Calculated properties

Calculations on SnPb3Te4 (Pm-3m) with WC yield a ΔH_mix relative to PbTe (Fm-3m) and SnTe (Fm-3m) of 4.181 meV per atom.